Calculations on the reaction of MoCl4 with PH3 to form Mo(PH2)Cl3 and HCl in the gas phase with ωB97X-D3(BJ) yield a Mo-P distance (new bond in the first product) of 2.39 Å, a Mo-P Mayer bond order (new bond in the first product) of 1.18, a Hirshfeld charge on the Mo in the first product of 0.54 e, a H-Cl distance (new bond in the second product) of 1.28 Å and a H-Cl Mayer bond order (new bond in the second product) of 0.99.